Calculations on an N atom (bonded to 2 Si at 1.72 to 1.77 Å and 1 Ga at 1.96 Å; 0.0 Å from the defect's centre; 1.3 Å into the amorphous Si3N4 from the interface at the metal face (0001) of Al0.25Ga0.75N) at an N dangling bond (backed by two Si and one Ga) (charge -1; 1.3 Å into the amorphous Si3N4 from the interface at the metal face (0001) of Al0.25Ga0.75N) in a stack of Si3N4 on the polar faces of Al0.25Ga0.75N with r2SCAN ΔSCF on HSE06 geometries (remark: atoms' shifts narrowly missed their lab check; one small model of the interface) yield a N 1s chemical shift relative to the same atom in the absence of the defect of -2.09 eV.